In4AgCu3Zr4Mg4 (P-43m, #215) by DFT (r2SCAN) => enthalpy of formation -0.15 eV per atom
HfTiPt3Ni3 (Fmmm) by DFT (PBEsol) => enthalpy of formation -0.79 eV per atom
GaAl4N3As2 (P1, #1) by MS-PBEl => enthalpy of formation -0.65 eV per atom
Ru4MoHf5 (P4/mmm, #123) by PET-OMAD-S (machine-learned potential) => enthalpy of formation -0.62 eV per atom